Computed values

| formula | space group | case | theory | remark | result |
|---|---|---|---|---|---|
| tetragonal NbCo$_{2}$Al | P4/mmm | (110) surface, 3.9 Å thick layer | LDA | - | DOS within ~0.2 eV of E$_{F}$ 1.000 states/eV per atom |
| orthorhombic TiGe$_{2}$ (titanium digermanide) | Immm | (010) surface, 5.3 Å thick layer | PBE | - | DOS within ~0.2 eV of E$_{F}$ 0.725 states/eV per atom |
| Pt2CdZn | P4/mmm | - | r2SCAN | - | DOS within ~0.2 eV of E$_{F}$ 0.224 states/eV per atom; mean Fermi velocity ⟨v$_{F}$⟩ 10.90 10⁵ m/s |
| orthorhombic PdNiGeSi | Pmn2$_{1}$ | - | PBE | - | DOS within ~0.2 eV of E$_{F}$ 0.260 states/eV per atom |
| fluorite-type cobalt disilicide | Fm$\bar{3}$m | (110) surface, 3.8 Å thick layer | PBEsol | - | DOS within ~0.2 eV of E$_{F}$ 0.633 states/eV per atom |
| Cu3Ga | P63/mmc | (0001) surface, 8.5 Å film | PBE | - | DOS within ~0.2 eV of E$_{F}$ 0.363 states/eV per atom |
| NaYAgIn | - | (110) film, about 8 Å thick, with Zn for the outermost In | r2SCAN | - | DOS within ~0.2 eV of E$_{F}$ 0.789 states/eV per atom |
| CuAl2-type iron distannide | - | (101) surface, 4.1 Å thick layer | LDA | not the ground state | DOS within ~0.2 eV of E$_{F}$ 0.713 states/eV per atom; DOS spin polarization near E$_{F}$ -4.55 %; maximum spin magnetic moment on a single atom 2.110 μB |